compound  case  theory  remark  result
protolysis of Ta(C5H5)(CO)4 with N2H4 in the gas phase, yielding Ta(NH2NH)(CO)4 + CpH  -  PW6B95-D3(BJ)//ωB97X-D3(BJ)  the same calculation in ωB97M-V missed its lab check on transition metals' reaction enthalpies  enthalpy of reaction at 298 K 131.2 kJ/mol
magnesium at the [1-10] tilt Σ3 (111) symmetric coincidence-site-lattice grain boundary in BCC W  solute coverage of one atom per 0.70 nm²  DFT (PBEsol)  only its sign in r2SCAN was checked against measurements  Rice-Wang strengthening energy per solute atom (positive = strengthening, negative = embrittling), solute in its most stable site on either fracture surface -1.66 eV